Computed values

formula & space group & functional & magnetic moment [Bohr magnetons per atom] \\
\hline
NiAuBi2 & P-3m1 & r²SCAN & 0.00 \\
BaCuSn2 & Cmcm & r2SCAN+rVV10 & 0.00 \\